Simulation summary

r2SCAN predicts that a (101̄1)-oriented Ir₂SbSn₂ surface (P6₃/mmc) has a specific surface energy of 1.18 J/m2.
r²SCAN+rVV10 gives CuIn5Te8 (P-42m) a mass density of 5.76 g cm⁻³, an energy relative to competing phases of 7 meV per atom and a cohesive energy of 3.07 eV/atom.
G0W0@r²SCAN, before the exciton predicts that Al₁₂As₂₃Ga₁₁Ge₂ (P3m1) has a calculated fundamental gap from G0W0 without electron–hole interaction of 0.85 eV.
r²SCANh gives TmCu3I6 (P-31m) a mean atomic volume of 34.0 A^3/atom.